Simulation summary

Crystal & Method & Result \\
\hline
L10 CuNi & PBEsol & Fermi-surface average of v_F 2.919 10⁵ m/s; isotropically averaged Drude plasma energy 5.862 eV; Drude ħω_p (ab-plane component) 6.106 eV; ħω_p,c 5.341 eV; bulk resistivity × MFP, directional mean 6.521 10⁻¹⁶ Ω m²; basal-plane ρλ 5.816 10⁻¹⁶ Ω m² \\
L12 SnPt3 & PBEsol & bulk elastic modulus 231 GPa \\